DFT results

HISS+SOC run on GeHfMo (Pnma), (100) facet, slab thickness = 10.4 Å finished: calculated bandgap energy = 0.00 eV